Si(111) terminated with 2/3 H and 1/3 Cl under +2% strain by VASP (HSE06) => E$_{vac}$ − E$_{CBM}$ 4.44 eV